| Compound | Symmetry | Case | Method | Remark | Change in unrelaxed cleavage energy per Ti atom with respect to the pristine crystal [eV] | Rigid-block cohesive strength estimated at the separation of maximum traction in r2SCAN [GPa] | Relative change in peak traction compared with the pure crystal, estimated at the r2SCAN peak opening [%] |
|---|---|---|---|---|---|---|---|
| Cu | Fm-3m | cleavage through a sheet of Ti on Cu sites in the (100) plane, 3.92 Ti per nm² or 1 per 4 primitive cells of the plane, neutral cell, cut between atomic planes 1.79 Å apart | PBEsol on rescaled r²SCAN geometries | not checked against measurements; may be of another magnetic state | 0.42 | 25.4 | 1.9 |